DFT results

| Crystal | System | Method | Remark | Bader charge of the reacting W atom at the transition state [e] | Bader charge of the reacting C atom at the transition state [e] | Bader charge of the reacting H atom at the transition state [e] |
|---|---|---|---|---|---|---|
| bare (110) face of tungsten | reaction HfCp(NMe2)3 → C11H22HfN3* + H* (by C-H scission; HfCp(NMe2)3 = (cyclopentadienyl)tris(dimethylamido)hafnium) at a full inhibitor layer of (dimethylamino)trimethylsilane (bound by SiMe3(NMe2) → SiC5H14N* + ½ H2; 2.0 per nm²), less one molecule per cell,, simulation cell cross-section 1.48 nm² | r2SCAN+rVV10 | an unconfirmed saddle | 0.03 | 0.10 | -0.14 |